Calculated properties

Ni$_{4}$AlAs$_{3}$ (nickel aluminum arsenide) [P-6m2], uniaxial strain ε = -1% along [0001] by DFT (PBEsol) => density of states within about 0.2 eV of the Fermi level 0.539 states/eV per atom, energy relative to the unstrained cell 0.734 meV/atom, uniaxial stress, positive in tension -1.746 GPa
S$_{2}$Te$_{2}$VW [P-6m2], in the unit cell of WMoS$_{2}$Te$_{2}$ by rev-vdW-DF2 => mean distance to the nearest neighbour 2.563 Å, mean distance from the V site to its 6 nearest neighbours 2.670 Å
La$_{2}$GaAlO$_{6}$ (lanthanum gallium aluminum oxide) [R-3] by DFT (PBE) => lattice constant a 5.508 Å, lattice constant c 13.33 Å, density 6.690 g/cm³, mean distance to the nearest neighbour 2.038 Å
Hf$_{4}$Al$_{3}$C$_{6}$ (hafnium aluminum carbide) [P6$_{3}$/mmc] by r2SCAN meta-GGA => density 9.286 g/cm³, mean distance to the nearest neighbour 2.146 Å, lattice constant a 3.310 Å, mean distance from the Hf site to its 6 nearest neighbours 2.350 Å
Al3InSb4 [Pm-3m] by SCAN => density of states within about 0.2 eV of the Fermi level 0.543 states/eV per atom
δ-gallium monoselenide, (0001) biaxial strain, ε$_{∥}$ = +2.4%, ε$_{⊥}$ = 0 by PBE+D3(BJ) => energy relative to the unstrained cell 9.700 meV/atom, mean in-plane stress, positive in tension 2.504 GPa
YScIn$_{2}$N$_{4}$ (yttrium scandium indium nitride) [R-3m] by DFT (PBEsol) => formation energy -0.86 eV/atom
Ge$_{9}$Si [R3m] by GFN1-xTB (tight binding) => bulk modulus 69 GPa